1. Mg2HgZnSe4 in I-42m, holes: r2SCAN + spin-orbit coupling maximum power factor divided by relaxation time at 300 K 8.4 ×10¹⁰ W/(m K² s), maximum power factor divided by relaxation time at 600 K 29 ×10¹⁰ W/(m K² s), maximum power factor divided by relaxation time at 900 K 50 ×10¹⁰ W/(m K² s)